DFT (PBEsol) gives MgPbSe2 (space group #164) a formation energy of -0.84 eV/atom.

HSE06 hybrid DFT predicts that RhIr7 (space group #225) has a formation energy of 0.00 eV/atom.